Calculated properties

[transition-state theory on HSE06-D3(BJ)//r²SCAN+rVV10 (no better than guessing on published processes)] amorphous MoO3 with 4.1 OH per nm² (a model of molybdenum's native oxide) versus methylated amorphous SiO2 (a model of SiOCH), with 2.8 Si-CH3 and 1.4 OH per nm², initial uptake of tricarbonyl(2,3-dimethylbutadiene)ruthenium with no inhibitor, partial pressure of the precursor: 10 Pa (remark: r2SCAN+rVV10 missed its lab check on sticking probabilities; first steps on ideal surfaces, not a film's selectivity; one patch of a glass that a learned potential made; the limits are for a further step that takes 1 s or no time; the slab may have a lower form; this approach missed its lab check on selectivity; uptake on SiOCH may be too low; uptake on oxidised Mo is rough): lower limit of log10 of the uptake rate on oxidised Mo over that on SiOCH at 150 °C = 7.0, lower limit of log10 of the uptake rate on oxidised Mo over that on SiOCH at 250 °C = 3.2, lower limit of log10 of the uptake rate on oxidised Mo over that on SiOCH at 350 °C = 2.7, upper limit of log10 of the uptake rate on oxidised Mo over that on SiOCH at 150 °C = 11.3, upper limit of log10 of the uptake rate on oxidised Mo over that on SiOCH at 250 °C = 11.5, upper limit of log10 of the uptake rate on oxidised Mo over that on SiOCH at 350 °C = 10.9